DFT results

aminated m-HfO2(001) slab carrying bridge-bonded NH2 (3.8 nm⁻²) and bridge-bonded OH (3.8 nm⁻²), reaction N-H* + Ru(EtCp)2 → N-Ru(EtCp)* + EtCpH (Ru(EtCp)2 = bis(ethylcyclopentadienyl)ruthenium), surface cell area 1.06 nm²
functional: ωB97M-V//r²SCAN+rVV10
remark: not checked against measurements; the slab has a lower form
ΔE, separated reactants → adsorbed products: 0.93 eV
reaction energy from the separated reactants to the separated products: 1.81 eV
energy cost of desorbing the volatile by-product: 0.88 eV

bare Cu(111), reaction HfCl4 → HfCl3* + Cl* at a full inhibitor layer of p-toluidine (bound by toluidine → C7H8N* + ½ H2; 4.0 per nm²), 1.48 nm² cell
functional: optB88-vdW//r²SCAN+rVV10
remark: not checked against measurements; the inhibitors move aside, over an unknown barrier
ΔE, separated reactants → adsorbed products: -0.19 eV

Si(100)-(2×1), with one NH2 and one H on each dimer, and every NH2 on the same side of the row, reaction Ru(tmm)(CO)3 → Ru(tmm)(CO)2* + CO (Ru(tmm)(CO)3 = tricarbonyl(trimethylenemethane)ruthenium), 1.18 nm² cell
functional: HSE06-D3(BJ)//r²SCAN+rVV10
remark: not checked against measurements
ΔE, separated reactants → adsorbed products: 0.30 eV
reaction energy from the separated reactants to the separated products: 0.51 eV
energy cost of desorbing the volatile by-product: 0.21 eV

a-SiO2 (4.1 OH/nm²), reaction AlHMe2 → AlC2H6* + H* (AlHMe2 = hydridodimethylaluminium), surface cell area 1.45 nm²
functional: r²SCAN+rVV10
remark: not checked against measurements; one patch of a glass that a learned potential made; the slab has a lower form
ΔE, separated reactants → adsorbed products: -2.22 eV